Calculated properties

When CaIrAlGa5 (space group P4mm) is calculated with LDA (remark: doubtful: it includes the strain energy of another functional's geometry), the formation energy is -0.36 eV per atom.

When ordered In0.8Ga0.2N (space group Imm2, no. 44) is calculated with SOGGA (remark: doubtful: it includes the strain energy of another functional's geometry), the formation energy is -0.11 eV per atom.

When Ca4LaSe5 (space group I4/mmm, no. 139) is calculated with PBEsol, the formation energy is -2.03 eV per atom.

When InSbSe3 (space group Cmc21) is calculated with TM (remark: doubtful: it includes the strain energy of another functional's geometry), the formation energy is -0.41 eV per atom.

We ran r²SCAN on V5Ru2Fe (space group I4/mmm, no. 139) and found that its formation energy is -0.24 eV per atom.

We ran r²SCAN-L on Zr2AuAl2 (space group P4/mbm, no. 127) (remark: doubtful: it includes the strain energy of another functional's geometry) and found that its formation energy is -0.58 eV per atom.

When HgTl (space group Pm-3m) is calculated with SG4, the formation energy is -0.02 eV per atom.

When Ag3Au3In2 (space group C2, no. 5) is calculated with MACE-MPA-0 (machine-learned potential), the formation energy is -0.12 eV per atom.

We ran r²SCAN-L on Sc2Cr2CSi2 (space group C2/m, no. 12) (remark: doubtful: it includes the strain energy of another functional's geometry) and found that its formation energy is -0.56 eV per atom.

We ran GAM on RhCu2In (space group I-4m2, no. 119) (remark: doubtful: it includes the strain energy of another functional's geometry) and found that its formation energy is -0.17 eV per atom.

We ran r²SCAN on SnGe2Te6 (space group C2/c, no. 15) and found that its formation energy is -0.03 eV per atom.

We ran LDA on Cs2KRbAs6 (space group Fmm2) and found that its formation energy is -0.48 eV per atom.